Calculated properties

harmonic transition-state theory on RPBE//rev-vdW-DF2 gives the reaction MoBr* → Mo* + Br* on Mo/Si-terminated tetragonal MoSi2(110) (remark: the saddle has no imaginary mode on a rigid slab) a log10 of the forward rate constant in s⁻¹ (200 °C) of 2.0, a log10 of the forward rate constant in s⁻¹ (300 °C) of 3.9, a log10 of the forward rate constant in s⁻¹ (400 °C) of 5.2 and a log10 of the backward rate constant in s⁻¹ (300 °C, per site at unit coverages) of 11.1.
ωB97M-V//ωB97X-D3(BJ) predicts that the post-reaction complex of the ligand exchange GaF3 + GeH4 → GaHF2 + GeH3F in the gas phase (singlet) (remark: not checked against measurements) has an enthalpy at 298 K relative to the separated reactants of -80.3 kJ/mol.
ωB97M-V//r²SCAN+rVV10 gives Hf(NMe2)4 adsorbed on bare 4H-SiC(11-20) (coverage 0.93 per nm², intact) (remark: the same calculation in r2SCAN+rVV10 missed its lab check; partly dissociated, with a bond stretched by over 18%) an adsorption energy (negative if bound) of -5.99 eV.
r²SCAN predicts that an O atom (bonded to 1 In, 1 Ga and 1 Zn at 1.84 to 2.15 Å) in amorphous In-Ga-Zn-O (In:Ga:Zn = 5:1:6) (defect-free, quenched sample 6) (remark: such values missed their lab check; a learned potential made the glass) has a quadrupole coupling C_Q of ¹⁷O of 3.05 MHz and a field-gradient asymmetry η of 0.31.
DD-PBE0 on HSE06 geometries predicts that a germanium-on-phosphorus substitution (GeP) in gallium(III) phosphide (charge 0, spin 1/2, about C1 symmetry, nucleus: P with 4 Ga at 2.35 to 2.37 Å, 3.91 Å from the atom with the most spin) (remark: sensitive to the k-mesh; the isotropic part lacks core polarization) has an isotropic ³¹P hyperfine coupling a of 17.8 MHz and an axial ³¹P hyperfine coupling b (A∥ = a + 2b) of 19.1 MHz.
G0W0@r²SCAN + r²SCAN relaxation energies predicts that a molybdenum interstitial (Mo_{i}) in GaAl3P4 (P-43m) (an ordered alloy) (remark: a lower state may be missing; less sure for a partly filled d or f shell; not converged with the cell's size; not checked against measurements) has a transition level above valence band (+1/0) of 1.26 eV.
detailed balance with unit sticking on optB88-vdW//rev-vdW-DF2 predicts that Ir(C2H4)2Cp adsorbed on Ir(211) (remark: the same calculation in rev-vdW-DF2 missed its lab check on binding energies; an adsorbate's ring lies on the surface, and has nearly left its metal; some starts fell apart, so it may be short-lived) has a log10 of the desorption rate constant in s⁻¹ (200 °C) of -32.7, a log10 of the desorption rate constant in s⁻¹ (300 °C) of -23.7 and a log10 of the desorption rate constant in s⁻¹ (400 °C) of -17.5.
HSE06 predicts that B on C's site next to interstitial C in C (Fd-3m) (charge 0, spin 1/2, about Cs symmetry, nucleus: C with 4 C at 1.49 to 1.56 Å, 2.13 Å from the atom with the most spin, mean of 2 alike) has an isotropic ¹³C hyperfine coupling a of 47.5 MHz, an axial ¹³C hyperfine coupling b (A∥ = a + 2b) of 4.27 MHz, a net spin on the atom (in its Voronoi cell) of 0.036 electrons, a net s spin on the atom (in its PAW sphere) of 0.006 electrons and a net p spin on the atom (in its PAW sphere) of 0.018 electrons.
LAK on r²SCAN geometries predicts that an O atom (of a hydroxyl; neighbours Zn at 1.90 Å (which has 4 O), Zn at 2.21 Å (5 O), In at 2.30 Å (6 O); H at 0.997 Å; 1.0 Å from the defect) at interstitial H (charge -1; as a hydroxyl; nearest metals Zn at 2.3 Å, Zn at 2.4 Å, Ga at 2.6 Å, Zn at 2.6 Å and In at 3.0 Å) in amorphous In-Ga-Zn-O (In:Ga:Zn = 1:3:6) (remark: such values missed their lab check; a learned potential made the glass; metals trap two of the electrons, and in HSE06 such forms are almost never as stable as charge +1; includes a lasting rearrangement of the glass; the sign means little, as η is near 1) has a quadrupole coupling C_Q of ¹⁷O of -4.16 MHz and a field-gradient asymmetry η of 0.83.
transition-state theory on r²SCAN+rVV10 gives the reaction Si-O + CH3OH → Si-OCH3 + H-O of one molecule with one Si-O bond in a-La2Si2O7 (at one 1.63 Å bond picked for a low transition state and for a low product, with the attacked Si bonded to 4 O, and the leaving O to 1 Si and 2 La at angles of 100° and 130° to the bond) (remark: not checked against measurements; a learned potential made the glass; other bonds change too; may be several orders of magnitude too high; the search is unsure in glasses with a metal; the highest of 2 saddles; includes the molecule's move from another atom, where it may react more easily; no tunnelling or back reaction) a log10 of the rate constant in s⁻¹ (once the molecule is beside the bond, 25 °C) of 10.4.
r²SCAN+rVV10 predicts that the etch step *Cu + *OH + HBr(g) → *Cu-Br + H2O(g) (HBr turning OH into H2O; once the site has reacted with 1 HBr) on bare (111) surface of Cu2O (1.24 nm² cell) (remark: not checked against measurements; the surface is metastable, as it has a lower form) has an adsorption energy before reaction (negative if bound) of -0.86 eV, a reaction energy (from the separated reactants to the separated products) of -1.36 eV, a reaction energy (from the separated reactants to the adsorbed products, before desorption) of -2.15 eV and a desorption energy of the gaseous product of 0.79 eV.
r²SCAN with a full core hole predicts that an O atom (neighbours Ga at 1.83 Å (which has 4 O), Ga at 1.93 Å (5 O), In at 2.11 Å (5 O)) in amorphous In-Ga oxide (In:Ga = 1:2) (defect-free, quenched sample 7, 1 eV broadening, energy scale calibrated to ZnO's measured peak) (remark: not checked against measurements; a learned potential made the glass) has a peak cross-section of the O K-edge absorption (1st of 4 peaks) of 1.18 Mb, a peak cross-section of the O K-edge absorption (2nd of 4 peaks) of 0.77 Mb, a peak cross-section of the O K-edge absorption (3rd of 4 peaks) of 0.82 Mb and a peak cross-section of the O K-edge absorption (4th of 4 peaks) of 0.46 Mb.
r²SCAN ΔSCF on r²SCAN+rVV10 geometries predicts that a Si atom (in SiH2; bonded to 2 H, and to N of the surface) of reacted SiH3Cl (split into SiH2 (on N and Ta), H (on Ta) and Cl (on Ta)) on structurally distorted (100)-oriented cubic TaN with a bare surface (coverage 0.65 per nm²) (remark: its lab check passed, but had no case like this; the thin slab distorts; the surface is metastable, as it has a lower form; the slab is probably too thin, so it may be 0.4 eV off; other products may be lower) has a core-level Si 2p3/2 binding energy (from the Fermi level, calibrated to one measured line) of 100.54 eV.
LDA predicts that wurtzite AlN with Be on 8.33% of the cation sites and Si on 8.33% of the cation sites (stress-free, one quasi-random Al40Be4Si4N48 cell, uniform polarization reversal through the layered hexagonal structure) (remark: the same calculation in r2SCAN+rVV10 missed its lab check; real films switch at far lower fields) has an intrinsic coercive field from the path's steepest slope (forward) of 27.0 MV/cm and an intrinsic coercive field from the path's steepest slope (backward) of 27.4 MV/cm.
GGA-PBEsol gives the band of the symmetric N-C stretch of CH3 bonded to N (3 modes per cell) at the reacting site after the step O-H* + Hf(NMe2)4 → O-Hf(NMe2)3* + HNMe2 on (2×1)-reconstructed Ge(100) surface with each dimer capped by one OH and one H and all OH on the same side of the row (1.3 nm² cell) (remark: not checked against measurements; another conformer than in r2SCAN+rVV10; the product may have lower forms) an infrared intensity (per cell, field normal to the surface) of 7.8 km/mol.
r²SCAN-D4/SMD//B3LYP-D4 predicts that H3O⁺-mediated Si–O bond hydrolysis in Si(OH)F2–OSiH3 (SiO2 cluster model) in aqueous solution (2 further explicit waters, etchant at 1 mol/L, associative path) (remark: this method missed its lab check; probably too high, as the hydronium must stay beside the bond) has a Gibbs energy of the reactant complex relative to the separated reactants (25 °C) of 23.7 kJ/mol, a Gibbs energy of the first transition state relative to the separated reactants (Si-O forms, 25 °C) of 56.7 kJ/mol, a Gibbs energy of the first intermediate relative to the separated reactants (adduct, 25 °C) of 49.3 kJ/mol, a Gibbs energy of the second transition state relative to the separated reactants (H transfer, 25 °C) of 70.1 kJ/mol, a Gibbs energy of the second intermediate relative to the separated reactants (adduct, 25 °C) of 66.3 kJ/mol and a Gibbs energy of the third transition state relative to the separated reactants (H transfer, 25 °C) of 68.4 kJ/mol.